Computed values

At the r²SCAN+rVV10 level, t-phase Hf0.5Zr0.5O2 (space group P42/nmc) with 3.12 cation% Lu and 3.12 cation% Ta (cell and ions relaxed to zero stress, single Hf15Zr15LuTaO64 SQS cell) (remark: this method missed its lab check; functionals disagree widely) shows a mean static dielectric constant at fixed strain of 84.3, a smallest principal component of the clamped static dielectric tensor of 18.1, a second-largest principal static permittivity at constant strain of 106.6 and a largest principal static relative permittivity ε^S of 128.3. According to HSE06, monoclinic (P21/c) ZrO2 with La on 12.5% of the cation sites and compensating vacancies on 3.12% of the O sites, with the dopants clustered on neighbouring sites (Zr28La4O62 supercell, cell shape and volume relaxed to zero stress) (remark: a more distorted form of the stress-free monoclinic phase is lower) has a mean static dielectric constant at fixed strain of 23.0, a smallest principal component of the clamped static dielectric tensor of 20.3, a second-largest principal static permittivity at constant strain of 23.4 and a largest principal static relative permittivity ε^S of 25.3. At the LDA level, P42/nmc tetragonal ZrO2, Ba on 3.12% of cation sites, compensating O vacancies on 1.56% of O sites (in-plane lattice fixed to the polar phase's (001) plane at 0% biaxial strain, most stable orientation of this phase, one Zr31BaO63 special quasirandom structure) (remark: the same calculation in r2SCAN+rVV10 missed its lab check; linear only in small fields) shows a mean static dielectric constant at fixed strain of 47.9, an out-of-plane static permittivity at fixed strain, fourfold axis in plane of 59.3, a smallest principal component of the clamped static dielectric tensor of 22.6, a second-largest principal static permittivity at constant strain of 54.1 and a largest principal static relative permittivity ε^S of 67.0. At the r2SCAN level, vacancy-compensated Gd-doped Pca2₁ ZrO2, Gd on 18.8% of cation sites and vacancies on 4.69% of O sites (cell and ions relaxed to zero stress, single Zr26Gd6O61 SQS cell) (remark: the polar phase is strongly distorted; a more distorted form of the stress-free polar phase is lower) shows a mean static dielectric constant at fixed strain of 28.5, a clamped static relative permittivity along a (long axis) of 24.4, a low-frequency dielectric constant along [010], clamped cell of 27.5 and a low-frequency dielectric constant along [001], the polar axis, at constant strain of 33.8.